Within HSE06+D3(BJ), InSH [Pm] is found to have a calculated band gap of 2.6 eV. Within TM, SrMgAg2In2 [P-3m1] (+1% biaxial strain in the (0001) plane, other dimensions held) is found to have a calculated band gap of 0.0 eV. TiPb2O4 [I4/mmm] (at 12 GPa) was studied in GW (G0W0@PBEsol), where its calculated band gap equals 2.1 eV. Sr2Te3 [P-1] was studied in HISS, where its calculated band gap equals 1.6 eV. TaPb2 [Fddd] (+2% uniaxial strain along [010]) was studied in r2SCAN meta-GGA, where its calculated band gap equals 0.0 eV. Cs2NaMnH6 [P-3m1] (spins 120° spiral) was studied in CAM-B3LYP, where its calculated band gap equals 6.0 eV. Within N12-SX, ZnPb2S2Se [Cmc21] (-1.5% biaxial strain in the (001) plane) is found to have a calculated band gap of 1.6 eV. Within HSE06 hybrid DFT, Bi2O2Te (bismuth oxytelluride) [I4/mmm] (+3% shear strain between [100] and [001]) is found to have a calculated band gap of 0.3 eV.